DFT results

Task: estimate the rev-vdW-DF2 result for BiSbTe$_3$ (R3m).
Answer: bulk modulus 35 GPa

Task: estimate the PBEsol result for N$_2$OTi$_2$ (I4/mmm).
Answer: bulk modulus 179 GPa

In the lab, Fe (bcc, Im-3m) shows a bulk modulus of 160 GPa.
Q: What does PBEsol give for Fe (Fm$\bar{3}$m) (remark: doubtful)?
A: The bulk modulus is 316 GPa.

Experiment gives Pt (Fm-3m) a bulk modulus of 277 GPa (isothermal).
Task: estimate the optB88-vdW result for face-centered cubic Pt.
Answer: bulk modulus 241 GPa

Q: What does PET-OMat-S (machine-learned potential) give for CrMn$_2$Sn (Fm$\bar{3}$m)?
A: The bulk modulus is 40 GPa.

Task: estimate the MACE-MPA-0 (machine-learned potential) result for Al$_4$MgO$_8$Zn (F$\bar{4}$3m).
Answer: bulk modulus 192 GPa

Q: What does MACE-MPA-0+D3(BJ) (machine-learned potential) give for HgSe$_2$Zn (P3m1)?
A: The bulk modulus is 53 GPa.

Task: estimate the SevenNet-l3i5 (machine-learned potential) result for Mg$_5$STe$_4$ (R3m).
Answer: bulk modulus 33 GPa

Q: What does MEAM (force field) give for CoFe$_2$Mn (Immm)?
A: The bulk modulus is 182 GPa.

Q: What does r2SCAN+rVV10 give for Sn3SSeTe (P3m1)?
A: The bulk modulus is 39 GPa.

Q: What does MACE-MPA-0 (machine-learned potential) give for Al$_2$CaO$_6$Zr (P4/mmm)?
A: The bulk modulus is 189 GPa.

Task: estimate the MACE-MPA-0 (machine-learned potential) result for AuIn$_8$Pd (C222).
Answer: bulk modulus 42 GPa

Q: What does PET-OMAD-S+D3(BJ) (machine-learned potential) give for AlGaN$_2$ (R$\bar{3}$m) (on the lattice of ScGaN2)?
A: The bulk modulus is 130 GPa.

Q: What does PET-OMat-S (machine-learned potential) give for PdPtNi6 (Pmm2)?
A: The bulk modulus is 197 GPa.

Task: estimate the PET-OMat-S (machine-learned potential) result for C$_4$PdPtRb$_4$ (P$\bar{3}$m1).
Answer: bulk modulus 34 GPa

Task: estimate the GFN1-xTB (tight binding) result for B2NP (P-6m2) (remark: doubtful: it relaxed to a cell whose proportions differ from the given one's by over 8%).
Answer: bulk modulus 108 GPa

Measurements on CHf (Fm-3m) find a bulk modulus of 242 GPa (B1 NaCl, 298 K).
Q: What does optB88-vdW give for rock salt CHf (Fm$\bar{3}$m)?
A: The bulk modulus is 243 GPa.

Task: estimate the MACE-MPA-0+D3(BJ) (machine-learned potential) result for MoSeTe (P$\bar{6}$m2).
Answer: bulk modulus 48 GPa

Task: estimate the PBE result for cubic perovskite BaO$_3$Ru.
Answer: bulk modulus 148 GPa

Task: estimate the MACE-MPA-0 (machine-learned potential) result for Ti2Ru2AsP (P-6).
Answer: bulk modulus 205 GPa

Q: What does MACE-MPA-0 (machine-learned potential) give for GeNiPt (Amm2)?
A: The bulk modulus is 168 GPa.

Task: estimate the vdW-DF2 result for ReMoO6 (P4mm).
Answer: bulk modulus 163 GPa

Task: estimate the MACE-MPA-0 (machine-learned potential) result for Al$_2$MgO$_6$Zr (P4/mmm).
Answer: bulk modulus 192 GPa

Q: What does r2SCAN give for C$_2$NbW (P4/mmm) (on the lattice of TaNbC2)?
A: The bulk modulus is 296 GPa.